DFT results

- Mg2CdZnTe4 (P-42m): DFT (r2SCAN) static k value 8.9